Computed values

According to HSE06 on r²SCAN geometries, an O atom (bonded to 3 In and 1 Zn; 3.49 Å from the defect) at an O vacancy (charge 0; the missing O was bonded to 2 In and 2 Zn; nearest metals Zn at 1.5 Å, Zn at 1.9 Å, In at 1.9 Å, In at 2.4 Å and Ga at 3.5 Å) in amorphous InGaZnO4 (cooled at 270 K/ps) (remark: such values missed their lab check; a learned potential made the glass) has a quadrupole coupling C_Q of ¹⁷O of 3.56 MHz.